First-principles data

- ZrTi₃Si₂Ge₂ in Pm: rMS-RPBEl density of states within about 0.2 eV of the Fermi level 0.368 states/eV per atom
- NiPtGe in F4̄3m, in the unit cell of PdPtGe: vdW-DF-cx density of states within about 0.2 eV of the Fermi level 0.658 states/eV per atom, mean Fermi velocity 4.642 10⁵ m/s, largest spin moment on one atom 0.000 μB
- PtAg₃Zn₄ in P4/mmm: DFT-r2SCAN density of states within about 0.2 eV of the Fermi level 0.272 states/eV per atom
- Zn₃Sc₂Os in P4/mmm: LDA (VWN) (remark: doubtful) density of states within about 0.2 eV of the Fermi level 0.371 states/eV per atom
- V₃S₂Se₄ in P3̄m1: HSE06+D3(BJ) density of states within about 0.2 eV of the Fermi level 0.061 states/eV per atom, spin polarisation near the Fermi level 30.67 %, largest spin moment on one atom 1.404 μB
- In2B2N2SbAs in Cm: r²SCAN+SOC density of states within about 0.2 eV of the Fermi level 0.086 states/eV per atom
- Ru₂Rh₃Al₅ in P4/mmm: WC density of states within about 0.2 eV of the Fermi level 0.328 states/eV per atom
- TaNb₃AsN₃ in Pmm2: rev-vdW-DF2 density of states within about 0.2 eV of the Fermi level 0.444 states/eV per atom